When an interstitial Mo atom (Mo_i) in ceria (CeO2) (space group Fm-3m) (optimal growth conditions for forming the defect) is calculated with r2SCAN with HSE06 band edges (remark: further charges may be stable), the formation energy with Fermi level at valence band top (charge +6) is -10.11 eV, the formation energy with Fermi level at valence band top (charge +5) is -8.85 eV, the formation energy with Fermi level at valence band top (charge +4) is -7.83 eV, the formation energy with Fermi level at valence band top (charge +3) is -6.10 eV and the formation energy with Fermi level at valence band top (charge +2) is -4.36 eV.
We ran r2SCAN with HSE06 band edges on Al at the Ge position (Al_Ge) in olivine-type Mg2GeSe4 (optimal growth conditions for forming the defect) (remark: further charges may be stable) and found that its formation energy with Fermi level in mid gap is 0.16 eV.
When a (100) slab of Ag2CdGeTe2Se2 (space group C2) (outermost layer half a layer of Ag, subsurface Te, from the bulk band edges) is calculated with HSE06, the ionization potential is 5.21 eV.
We ran r2SCAN+rVV10 on a (10-10) slab of Sn3Te2Se (space group P-3m1) (outermost layer Sn (out of SnTe), subsurface Te (out of SnTe) and SnSe) and found that its tensile surface stress averaged over directions is 0.1 N/m.